Formula; Space group; Functional; Remark; Total magnetic moment per atom [Bohr magnetons per atom]
Ga2Al4O9; P-3c1; DFT (r2SCAN); -; 0.00
Ag3MnF7; Cm; r2SCAN+rVV10; -; 0.00
HfSn2O6; Pbcn; DFT (r2SCAN); -; 0.00
KNaNdTaO5; P4/nmm; hybrid DFT (HSE06); 4f moments left out; 0.00
Ba3CaPb2O8; Pm; DFT (r2SCAN); -; 0.00
ScGa3(NO2)4(NO3)16; I-4; HSE06+D3; -; 0.00
Li2Au4In3; C2/m; DFT (r2SCAN); -; 0.00
LaScNiP2; P-3m1; DFT (r2SCAN); -; 0.00
ScMoN2; R-3m; DFT (r2SCAN); -; 0.00
CoGeAs; P2_1/c; DFT (r2SCAN); the magnetic order is undecided; 0.00
KAg15Ga16Se24S8; P1; hybrid DFT (HSE06); -; 0.00
Ca16AuSi7O32; Cm; HSEsol; the magnetic order is undecided; 0.05